isolated slab with 8 metal-atom layers built from bulk ferroelectric Pca21 HfO2 in the (101) orientation, polar axis c, with 3 H2O taken up on each face per 36 Å² cell / r2SCAN+rVV10 (remark: not checked against measurements; includes the effect of the field from its faces' net charge; it may have no barrier to the lower form; only metastable) / excess stress per face along the cell's 5.01 Å edge (positive if tensile): -1.49 N/m / excess stress per face perpendicular to the cell's 5.01 Å edge (positive if tensile): -0.77 N/m / magnitude of the shear excess stress per face along the cell's 5.01 Å edge: 0.41 N/m